Simulation summary

r²SCAN predicts that Heusler LiPd2Ge in Fm-3m (-1% uniaxial strain along [001]) has a ρλ figure of merit for basal-plane transport of 7.679 10⁻¹⁶ Ω m² and a c-axis resistivity–mean free path product of 7.953 10⁻¹⁶ Ω m².

r²SCAN gives HfMoCN in No. 156 a ρλ figure of merit for basal-plane transport of 11.36 10⁻¹⁶ Ω m² and a c-axis resistivity–mean free path product of 130.2 10⁻¹⁶ Ω m².